First-principles data

When lawrencite (FeCl2) (R-3m, no. 166) is calculated with B3LYP, the theoretical smallest direct gap is 3.42 eV.